Simulation summary

Within transition-state theory on PBEsol with r2SCAN+rVV10's prefactor, one adsorbed chromium atom at a step with a triangular microfacet (B type) on the (111) surface of silver (remark: the same calculation in r2SCAN+rVV10 missed its lab check on barriers; the prefactor is assumed, and may be tenfold off; only a scale, as the barrier is under 3 kT) is found to have a rate per path of descending the step by exchange (400 °C) of 9.9e+10 s⁻¹.